Formula & Space group & System & Method & Result & experimental value \\
\hline
orthorhombic RhTeBr & Pnma & - & a learned potential, quasi-harmonic to first order, on a structure that the potential relaxed and DFT didn't & mean linear thermal expansion at 300 K by a learned potential 10.7 10⁻⁶/K; mean linear thermal expansion from 300 to 1000 K by a learned potential 11.0 10⁻⁶/K; mean Grüneisen parameter at 300 K by a learned potential 1.05; thermal pressure coefficient at 300 K by a learned potential 1.75 MPa/K; thermal expansion along a at 300 K by a learned potential 17.7 10⁻⁶/K; thermal expansion along b at 300 K by a learned potential 0.9 10⁻⁶/K & - \\
tetragonal Na-Tl compound Na3Tl & I4/mmm & - & r²SCAN & energy of formation -0.10 eV per atom & - \\
monoclinic lithium iron oxide (Li2FeO3) & C2/m & - & r²SCAN & density 3.98 g/cm³; energy above competing phases 37 meV/atom; cohesive energy 4.59 eV/atom & - \\
Sr3OI3Cl & P-1 & temperature: 300 & r²SCAN & lattice thermal conductivity in its best direction at 300 K by the Boltzmann equation in r2SCAN 0.54 W/(m K); mean lattice thermal conductivity with one isotope of each element at 300 K by the Boltzmann equation in r2SCAN 0.40 W/(m K); share of the heat-carrying phonons' scattering that is by four-phonon collisions at 300 K by the Boltzmann equation in r2SCAN 15 %; free path beyond which half of the heat is carried at 300 K by the Boltzmann equation in r2SCAN 3.9 nm & - \\
rhombohedral Ti3BC2 & R-3m & - & r²SCAN & energy of formation -0.95 eV per atom & - \\
tetragonal magnesium indium telluride (MgIn2Te4) & P-42m & - & rev-vdW-DF2 & volume 35.5 Å³ per atom & - \\
rhombohedral K2Sr(CO3)2 & R-3m & - & r²SCAN & static permittivity 6.5 & - \\
B33 HfPt & Cmcm & - & a learned potential, harmonic, on a structure that the potential relaxed and DFT didn't & lowest optical phonon at Γ (negative if imaginary) by a learned potential 94 cm⁻¹; highest phonon at Γ without the LO shift by a learned potential 162 cm⁻¹; lowest phonon among the waves that double the cell (negative if imaginary) by a learned potential 22 cm⁻¹; most imaginary phonon (negative, or 0 if there is none) by a learned potential 0 cm⁻¹; top of the phonon spectrum by a learned potential 168 cm⁻¹; mean phonon frequency by a learned potential 115 cm⁻¹ & - \\
cubic beryllia (BeO) & Fm-3m & - & HSE06 & energy of formation -2.37 eV per atom & BeO (P63mc): formation enthalpy = -143.1 kcal/mol (298 K) \\
hexagonal magnesium palladium boride (Mg2PdB2) & P-6m2 & - & isotropic Eliashberg theory in r²SCAN & superconducting temperature by isotropic Eliashberg theory 2.0 K & - \\
cubic Re-Tc compound Re3Tc & Pm-3m & - & LDA & net moment 0.00 μB per atom & - \\
trigonal silver niobium chloride (AgNbCl6) & P312 & - & HSE06 & calculated band gap 2.21 eV & - \\
K2NiF4-type Sr2MnO4 & - & - & r²SCAN+U & net moment 0.00 μB per atom & - \\
orthorhombic dysprosium rhenium boride (DyReB2) & Pnma & - & r²SCAN & energy of formation -0.61 eV per atom & - \\
NaScI3 & P6322 & - & r²SCAN+rVV10, from the optical spectrum & plasma energy of the free electrons 1.84 eV & - \\
cubic Mo-Os-Zn compound MoOs2Zn & Fm-3m & - & r²SCAN & density 15.72 g/cm³; cohesive energy 5.74 eV/atom; states at Fermi level 0.212 per eV per atom & - \\